Computed values

Task: estimate the r2SCAN meta-GGA result for an O atom (bonded to 2 In, 1 Ga and 1 Zn; 3.41 Å from the defect) at interstitial H (charge -1; as a hydroxyl; nearest metals Zn at 2.5 Å, In at 2.7 Å, In at 2.7 Å, In at 2.9 Å and Ga at 3.1 Å) in non-crystalline In–Ga–Zn oxide with [In]:[Ga]:[Zn] = 4:2:3 (remark: not checked against measurements; a learned potential made the glass; it may ionize in a larger cell; metals trap two of the electrons, and in HSE06 such forms are almost never as stable as charge +1; without the cell's charged background, about 0.2 eV higher per unit of positive charge; with the core hole its sign may differ).
Answer: initial-state O 1s binding-energy shift (relative to its element's mean in the defect-free film) 0.45 eV and initial-state O 1s binding-energy shift (relative to the same atom without the defect) -0.20 eV